## fcc Co, Ag_Co
RPBE results
local moment on the solute: 0.0 μB
change in the total moment from the defect: -2.1 μB

## bcc Fe (Im-3m), Cd on Fe's site
DFT-PBEsol results
local moment on the solute: 0.0 μB
change in the total moment from the defect: -3.6 μB